DFT-PBEsol run on AlCu, thin (11-20)-oriented layer, around 8 Å thick, {110} surface in the parent cubic setting, substitutional Pt on the outermost Cu sites finished: workfunction = 4.7 eV
rVV10 run on GeSiC (Imm2, #44), (010) surface, d_slab = 6.8 Å finished: workfunction = 4.8 eV